First-principles data

monoclinic ordered YAgTe$_{0.5}$S$_{1.5}$ in Cm, no. 8 | GGA-PBEsol | formation energy: -1.3 eV/atom
Au8Sb in I4/mmm | optB88-vdW (remark: doubtful: it includes the strain energy of another functional's geometry) | formation energy: 0.1 eV/atom